At the r²SCAN + a Boltzmann size-effect model level, LiPd [P-6m2, hexagonal] ((0001) top surface, current in that plane and perpendicular to [11-20], single crystal with fully diffuse surfaces) (remark: not checked against measurements; its bulk resistivity comes from a calculation that missed its lab check) shows a 295 K resistivity of a square nanowire, 5 nm × 5 nm cross-section of 19.2 μΩ·cm, a 295 K resistivity of a square nanowire, 10 nm × 10 nm cross-section of 10.6 μΩ·cm and a 295 K resistivity of a square nanowire, 20 nm × 20 nm cross-section of 6.27 μΩ·cm.